| formula | symmetry | system | functional | remark | result |
|---|---|---|---|---|---|
| SiH3 adsorbed on Si-terminated MnP-type RhSi(011) (axes b < a < c) precovered with 4.4 CH2CHCH2 per nm² | - | slab area 1.58 × 10⁻¹⁴ cm² per cell | optB88-vdW//rev-vdW-DF2 | the same calculation in rev-vdW-DF2 missed its lab check on clean surfaces | formation energy ΔEf with respect to gaseous SiH4 and H2 -0.59 eV |
| gas-phase dissociative ionization e⁻ + IrCp(CO)(thf) → IrCp(thf) + CO⁺ + 2 e⁻ | - | thf: tetrahydrofuran | ωB97M-V//ωB97X-D3(BJ) | not checked against measurements; a ground state's spin is unsure | thermodynamic threshold (T = 0 K) 16.91 eV |
| c-Si | - | pair made of an iron interstitial and substitutional carbon, total magnetization (μB): 3 for q = +1, 2 for q = 0, metastable minimum for q = 0 | HSE06 | the pair isn't bound at some charges; such barriers missed their lab check, and real ones can be far lower | electron capture barrier from Marcus theory (initial charge state +1) 0.01 eV |
| the reaction TiCp2* → Ti(cyclo[CCHCHCHCH])(Cp)* + H* on Si/Ti-terminated C54-TiSi2(131) (axes a < b < c) | - | - | RPBE//rev-vdW-DF2 | an adsorbate's ring lies on the surface, and has nearly left its metal | forward barrier Ea,fwd, referenced to the adsorbed reactant 0.94 eV |
| a single Co adatom at a B step (with a triangular microfacet) of Zr(0001) | - | - | transition-state theory on r2SCAN+rVV10 with PBEsol's prefactor | this method missed its lab check on barriers; functionals disagree on its spin; the slab's magnetism may be an artefact | per-path rate constant for hopping along the foot of the step at 25 °C 1.4e+10 s⁻¹; per-path rate constant for hopping along the foot of the step at 100 °C 3.9e+10 s⁻¹ |
| W | Pm-3n | A15 structure, in shear on (001) along [110], other stresses relaxed | r2SCAN | - | true shear stress at a shear strain of 1.4% 1.51 GPa; true shear stress at a shear strain of 3.5% 3.76 GPa; true shear stress at a shear strain of 7% 7.41 GPa; true shear stress at a shear strain of 10.5% 11.0 GPa; true shear stress at a shear strain of 14% 14.3 GPa; true shear stress at a shear strain of 17.5% 17.3 GPa |
| α-cristobalite SiO2(101) surface with 4.9 single silanol groups per nm² | - | band of the rock of CH3 bonded to Si (mixed with the antisymmetric Si-C stretch of CH3 bonded to Si; the 2nd highest in wavenumber of 3 such; 2 modes per cell) at the reacting site after the step O-H* + SiMe3(NMe2) → O-SiMe3* + HNMe2, computational cell 1.6 nm² in area | r2SCAN+rVV10 | such values missed their lab check in r2SCAN+rVV10; the product may have lower forms | lowest harmonic frequency in the band 764 1/cm; position of the band's highest-lying mode in the harmonic approximation 772 1/cm |
| a Si vacancy near the interface of Al2O3 on Si(001) | - | 8.6 Å into the Si from interface 2, the lower (001) face of Si against Al2O3, at a site bonded to 4 Si | HSE06 | one site in one model; one charge is only metastable; a nearby site is lower; a lower state of another sort isn't counted; not converged with the cell's size; this method missed its lab check | optical (vertical) transition level ε_opt(-2→-3) above the valence band edge of Si 1.48 eV; Franck-Condon relaxation energy in charge state -3 after the vertical transition from -2 0.13 eV; optical (vertical) transition level ε_opt(-3→-2) above the valence band edge of Si 1.18 eV; Franck-Condon relaxation energy in charge state -2 after the vertical transition from -3 0.17 eV; mass-weighted distortion ΔQ (-2/-3) 2.2 amu^½ Å |